{"formula": "La2YScO6", "sg": "Pm", "xc": "MACE-MPA-0 (machine-learned potential)", "remark": "doubtful: the cell and its end members may not have kept one structure", "ΔH_mix relative to LaYO3 (P21/m) and LaScO3 (P21/m) [meV per atom]": 31.42}